film of cubic HfC (100) on β-Lu2Si2O7 (110) by r²SCAN+rVV10 (remark: this method failed a lab check: work of separation) -> interface separation energy 1.52 J m-2
film of cubic ScN (100) on orthorhombic AlGaN2 (010) [wurtzite (10-10)] by r²SCAN+rVV10 -> interface separation energy 1.22 J m-2, minimum interfacial distance 2.13 Å, interface dipole potential -1.16 eV
W (110)/polar orthorhombic hafnia-type ZrO2 (100) interface by r²SCAN+rVV10 -> interface spacing 1.45 Å
film of cubic TiW (100) [bcc (100)] on fcc Pd (100) by r²SCAN+rVV10 -> interface separation energy 5.09 J m-2, minimum interfacial distance 2.32 Å, Φ(film) − Φ(substrate) -1.13 eV
fcc Rh (100)/tetragonal CaMoO4 (001) interface by r²SCAN+rVV10 with HSE06 band edges (remark: this method failed a lab check: a barrier's change between two metals on one substrate) -> n-type SBH 0.912 eV, p-type SBH 3.91 eV
film of cubic Ir (100) on cubic Ag3PO4 (100) by r²SCAN+rVV10 (remark: this method failed a lab check: work of separation) -> interface separation energy 2.43 J m-2
P-6m2 MoC(10-10) on F-43m TaRuSb(110) by r²SCAN+rVV10 with HSE06 band edges (remark: this method failed a lab check: a barrier's change between two metals on one substrate) -> n-type SBH 0.321 eV, p-type SBH 0.926 eV
β-Al0.75Ga1.25O3/β-Al1.5Ga0.5O3 on β-Al0.75Ga1.25O3(010) by a dielectric-dependent hybrid + SOC (remark: this method failed a lab check: barrier for holes) -> valence-band edge of the first layer above that of the second layer 0.157 eV
Ge–In0.25Al0.75As0.75P0.25 heterointerface, (110) orientation, at the in-plane lattice constant of Ge by HSE06 + SOC (remark: this method failed a lab check: barrier for electrons) -> conduction-band edge of the second layer above that of the first layer 0.0391 eV
film of cubic TmMg (100) on orthorhombic La2TiO5 (010) by r²SCAN+rVV10 (remark: this method failed a lab check: work of separation) -> interface separation energy 1.88 J m-2
Ti (0001)/KCl (110) interface by r²SCAN+rVV10 -> interface spacing 1.98 Å
Pnnm CaBr2(110) on Pnma LaLuO3(111) by r²SCAN+rVV10 with HSE06 band edges -> valence-band edge of the film above that of the substrate -1.06 eV, conduction-band edge of the film above that of the substrate -1.73 eV
film of antiperovskite K3OI (100) on cubic Si (100), coincidence cell 4 by r²SCAN+rVV10 -> minimum interfacial distance 1.59 Å, interface dipole potential -2.84 eV
I4/mcm Mo5Ge3(110) on P3121 GaAsO4(01-12) by r²SCAN+rVV10 (remark: this method failed a lab check: work of separation) -> interface separation energy 1.79 J m-2
Cu2GeTe3 [Imm2], (010) surface by r²SCAN+rVV10 -> surface energy γ 0.47 J m-2
Pm-3m RbMnF3(100) on Fd-3m Ge(100) by r²SCAN+rVV10 -> interface separation energy 0.505 J m-2, minimum interfacial distance 2.03 Å, interface dipole potential -1.18 eV